Computed values

Task: estimate the vdW-DF-cx result for Hf5CN4(110) (I4/m) (d_slab = 15.3 Å).
Answer: DOS within ~0.2 eV of E_F 0.302 states/eV per atom

Task: estimate the LDA result for FeB-type manganese monoboride(001) (d_slab = 4.1 Å) (remark: doubtful).
Answer: DOS within ~0.2 eV of E_F 0.479 states/eV per atom, spin polarisation in the vicinity of the Fermi level 39.63 % and largest atomic spin magnetic moment 2.962 μ_B

Task: estimate the r²SCAN result for the (110) surface of ZrTaC2 (P4/mmm) (9.2 Å film).
Answer: DOS within ~0.2 eV of E_F 0.216 states/eV per atom

Task: estimate the WC result for the (110) surface of V2WTi (Fm-3m) (6.5 Å film).
Answer: DOS within ~0.2 eV of E_F 1.575 states/eV per atom

Q: What does WC give for AuPtTi2(110) (P4/mmm) (d_slab = 4.0 Å)?
A: The DOS within ~0.2 eV of E_F is 1.696 states/eV per atom.

Task: estimate the revPBE result for palladium(111) (d_slab = 4.5 Å).
Answer: DOS within ~0.2 eV of E_F 2.388 states/eV per atom

Q: What does GGA-PBE give for VMoN2 (P63/mmc)?
A: The DOS within ~0.2 eV of E_F is 0.427 states/eV per atom.

Q: What does GGA-PBEsol give for CuAg2Co (Ama2)?
A: The DOS within ~0.2 eV of E_F is 0.733 states/eV per atom, the spin polarisation in the vicinity of the Fermi level is -57.55 % and the largest atomic spin magnetic moment is 1.541 μ_B.